First-principles data

Cu11Sb3 (Pm), neutral Sb vacancy (site 2 of 3), 28-atom cell by PBEsol -> density of states within about 0.4 eV of the Fermi level 0.309 states/eV per atom
Hf₂ZrN₄ (Cmcm, No. 63) by PBEsol -> volume 12 Å³/atom